Calculated properties

Q: What does rev-vdW-DF2 give for Ta4SnC2As (No. 187) (remark: doubtful: it includes the strain energy of another functional's geometry)?
A: The E_form is -0.5 eV atom⁻¹.

Q: What does r²SCAN give for Pt4Cu3Al3 intermetallic (No. 156)?
A: The E_form is -0.6 eV atom⁻¹.

Task: estimate the PBEsol result for HfTaGaC (P-3m1).
Answer: E_form -0.7 eV atom⁻¹

Task: estimate the HSE06 result for Zr2N2Te (P63/mmc) (remark: doubtful: it includes the strain energy of another functional's geometry).
Answer: E_form -1.6 eV atom⁻¹

Task: estimate the HSE06 result for PbSbO2I (No. 11) (remark: doubtful: it includes the strain energy of another functional's geometry).
Answer: E_form -1.1 eV atom⁻¹

Task: estimate the PET-OMAD-S+D3(BJ) (machine-learned potential) result for InGa2Al3SbP5 (R3).
Answer: E_form -0.3 eV atom⁻¹

Q: What does PBEsol give for BaPtBi intermetallic (No. 194)?
A: The E_form is -0.7 eV atom⁻¹.

Q: What does PBEsol give for Mg2Sc2MnS6 (C2/m)?
A: The E_form is -1.5 eV atom⁻¹.

Task: estimate the r²SCAN result for Ca5Ga intermetallic (No. 123) (remark: doubtful: it includes the strain energy of another functional's geometry).
Answer: E_form -0.2 eV atom⁻¹

Task: estimate the N12 result for the iridium bismuth oxide IrBiO4 (No. 14) (remark: doubtful: it includes the strain energy of another functional's geometry).
Answer: E_form -0.9 eV atom⁻¹

Task: estimate the PBEsol result for ordered In0.5Ga0.5S (No. 15).
Answer: E_form -0.6 eV atom⁻¹

In the lab, PdHg (P4/mmm) shows a formation enthalpy of -11.3 kcal/mol.
Q: What does HSE06 give for PdHg intermetallic (No. 198) (remark: doubtful: it includes the strain energy of another functional's geometry)?
A: The E_form is -0.3 eV atom⁻¹.

Task: estimate the r²SCAN result for Ba2PtCu intermetallic (No. 160).
Answer: E_form -0.5 eV atom⁻¹

Q: What does MS-B86bl give for a freestanding sheet of Ta2CSb2 (No. 166) (1-layer slab) (remark: doubtful: it includes the strain energy of another functional's geometry)?
A: The E_form is -0.3 eV atom⁻¹.

Q: What does rev-vdW-DF2 give for the tin platinum selenide SnPt2Se6 (No. 162)?
A: The E_form is -0.4 eV atom⁻¹.

Task: estimate the r²SCAN result for L12 VCo3.
Answer: E_form 0.0 eV atom⁻¹

Q: What does PBEsol give for WMoGe4 (Cmmm)?
A: The E_form is -0.1 eV atom⁻¹.

Task: estimate the r²SCAN result for the uranium bismuth telluride UBiTe (No. 129) (remark: doubtful: it includes the strain energy of another functional's geometry).
Answer: E_form -0.8 eV atom⁻¹

Q: What does SevenNet-0 (machine-learned potential) give for ordered Ta0.5Nb0.5W3S6Se2 (No. 44) (remark: doubtful: it includes the strain energy of another functional's geometry)?
A: The E_form is -0.8 eV atom⁻¹.

Task: estimate the PBEsol result for Cs4CrSeS3 (No. 8).
Answer: E_form -1.0 eV atom⁻¹

Task: estimate the PET-MAD-S 1.6 (machine-learned potential) result for SnSi4C (No. 44).
Answer: E_form 0.3 eV atom⁻¹

Task: estimate the HSE06 result for the barium aluminum oxide Ba3AlO (No. 221).
Answer: E_form -1.1 eV atom⁻¹

Q: What does rMS-RPBEl give for Ti12Al6C5N (No. 162)?
A: The E_form is -0.8 eV atom⁻¹.

Q: What does rVV10 give for Ti2Pt6Cu3Ag intermetallic (No. 8) (remark: doubtful: it includes the strain energy of another functional's geometry)?
A: The E_form is -0.5 eV atom⁻¹.